Computed values

diamond cubic silicon, interstitial H atom (H(i)), charge -1, C3v symmetry, local vibrational mode: the 2nd highest of 2, a bend or wag of H across its bond to Si, 2-fold degenerate
functional: RPBE at r²SCAN's lattice
remark: may depend on the cell's size and k-points
vibrational frequency in the harmonic approximation: 726 cm-1